1. nickel boride (Ni3B) (Cmcm), (100) surface, 4.1 Å slab: r2SCAN DOS near EF (about ±0.2 eV) 1.138 states/eV per atom
2. Pd3NiCu2 (P4/mmm), (110) surface, 4.1 Å film: HSE06 DOS near EF (about ±0.2 eV) 0.287 states/eV per atom, DOS spin polarization near EF -31.28 %, largest atomic spin magnetic moment 1.542 Bohr magnetons
3. zirconium nickel germanide (ZrNiGe) (P63mc), (11-20) surface, 8.1 Å slab: PBEsol DOS near EF (about ±0.2 eV) 0.634 states/eV per atom
4. YRuSi (Pnma), (010) surface, 8.6 Å film: LDA DOS near EF (about ±0.2 eV) 0.750 states/eV per atom
5. Mn-Co compound MnCo3 (I4/mmm), (100) surface, 5.2 Å slab: r2SCAN DOS near EF (about ±0.2 eV) 0.760 states/eV per atom, DOS spin polarization near EF -57.45 %, largest atomic spin magnetic moment 3.860 Bohr magnetons
6. Sc-Pt-Ga compound Sc3Pt2Ga3 (P-62m), (10-10) surface, 12.2 Å slab: HSE06 DOS near EF (about ±0.2 eV) 0.401 states/eV per atom
7. In2GaTe3 (I4/mmm): SCAN+rVV10 DOS near EF (about ±0.2 eV) 0.431 states/eV per atom
8. V-W-Fe compound VWFe2, thin film exposing the (110) face, roughly 8 angstroms thick: r2SCAN DOS near EF (about ±0.2 eV) 0.919 states/eV per atom